{"formula": "CaCu2Sn", "sg": "R-3m", "xc": "HSE", "mean density of states in a window of roughly ±0.2 eV centred on EF [states/eV per atom]": 0.186, "VRH shear modulus G [GPa]": 28.79, "isotropic Young's modulus in the Voigt–Reuss–Hill (VRH) scheme [GPa]": 72.52, "elastic constant C11 [GPa]": 140.7, "elastic constant C12 [GPa]": 54.42, "elastic constant C13 [GPa]": 18.63}
{"formula": "SbTe2", "sg": "#12", "xc": "BEEF-vdW", "mean density of states in a window of roughly ±0.2 eV centred on EF [states/eV per atom]": 0.484}
{"formula": "Ir3Ga2Al", "sg": "#123", "case": "+1.5% biaxial strain in the (001) plane, other dimensions held", "xc": "DFT-LDA", "remark": "doubtful: the average over energy may be far from the value at the Fermi level itself, and can even change the other way", "mean density of states in a window of roughly ±0.2 eV centred on EF [states/eV per atom]": 0.429}
{"formula": "Sc4Zr2Bi2ON", "sg": "#139", "xc": "GGA-PBEsol", "mean density of states in a window of roughly ±0.2 eV centred on EF [states/eV per atom]": 0.874}
{"formula": "TaNb2S2Se4", "sg": "P3m1", "xc": "DFT-LDA", "mean density of states in a window of roughly ±0.2 eV centred on EF [states/eV per atom]": 0.544}
{"formula": "LaNiCuGa", "sg": "#160", "xc": "vdW-DF-cx", "mean density of states in a window of roughly ±0.2 eV centred on EF [states/eV per atom]": 0.727, "mean Fermi velocity ⟨vF⟩ [10⁵ m/s]": 3.830}
{"formula": "NbSi3CGe3", "sg": "Pmm2", "xc": "HLE17", "mean density of states in a window of roughly ±0.2 eV centred on EF [states/eV per atom]": 0.439}
{"formula": "InSnSb", "sg": "#156", "case": "-0.75% uniaxial strain along [0001]", "xc": "rev-vdW-DF2", "mean density of states in a window of roughly ±0.2 eV centred on EF [states/eV per atom]": 0.405, "elastic strain energy [meV per atom]": 0.083, "uniaxial stress (+ tensile, − compressive) [GPa]": -0.199}
{"formula": "white tin (tin)", "case": "-1% uniaxial strain along [001]", "xc": "GGA-PBEsol", "mean density of states in a window of roughly ±0.2 eV centred on EF [states/eV per atom]": 0.466, "mean Fermi velocity ⟨vF⟩ [10⁵ m/s]": 12.94, "elastic strain energy [meV per atom]": 0.661, "uniaxial stress (+ tensile, − compressive) [GPa]": -0.854}
{"formula": "Ag2RuBr6", "sg": "#225", "xc": "PBEsol+SOC", "remark": "not the ground state", "mean density of states in a window of roughly ±0.2 eV centred on EF [states/eV per atom]": 0.512, "largest on-site spin moment [μ_B]": 1.221, "largest single-atom μ_orb (magnitude) [μ_B]": 0.123}
{"formula": "WCu5", "sg": "#189", "xc": "DFT-LDA", "mean density of states in a window of roughly ±0.2 eV centred on EF [states/eV per atom]": 0.395}
{"formula": "TaTiCN", "sg": "#187", "case": "on the lattice of TaWCN", "xc": "r²SCAN", "mean density of states in a window of roughly ±0.2 eV centred on EF [states/eV per atom]": 0.688}
{"formula": "LaFe2Ge2", "sg": "#139", "xc": "WC", "mean density of states in a window of roughly ±0.2 eV centred on EF [states/eV per atom]": 0.789}
{"formula": "LuTi2Ga4", "sg": "I4/mmm", "case": "+3.6% uniaxial strain along [001]", "xc": "r²SCAN", "mean density of states in a window of roughly ±0.2 eV centred on EF [states/eV per atom]": 0.764, "elastic strain energy [meV per atom]": 9.680, "uniaxial stress (+ tensile, − compressive) [GPa]": 4.883}
{"formula": "MgSnNi2", "sg": "#225", "xc": "GGA-PBEsol", "mean density of states in a window of roughly ±0.2 eV centred on EF [states/eV per atom]": 0.498, "mean Fermi velocity ⟨vF⟩ [10⁵ m/s]": 6.482, "intraband plasma frequency ωp (isotropic average) [eV]": 6.488, "(ρλ)_avg over directions [10⁻¹⁶ Ω m²]": 8.122}
{"formula": "Sr2AlAu", "sg": "#38", "xc": "GGA-PBEsol", "mean density of states in a window of roughly ±0.2 eV centred on EF [states/eV per atom]": 0.826, "mean Fermi velocity ⟨vF⟩ [10⁵ m/s]": 3.688, "VRH shear modulus G [GPa]": 11.36, "isotropic Young's modulus in the Voigt–Reuss–Hill (VRH) scheme [GPa]": 30.68, "intraband plasma frequency ωp (isotropic average) [eV]": 3.839, "(ρλ)_avg over directions [10⁻¹⁶ Ω m²]": 16.68}